Simulation summary

Q: What does r2SCAN give for a neutral Cu antisite on the In site (CuIn) in monoclinic intermetallic Au$_{4}$Cu$_{3}$In (No. 12) (calculated in a cell of 32 atoms)?
A: The electronic density of states near the Fermi level (within about 0.4 eV) is 0.307 states/eV per atom.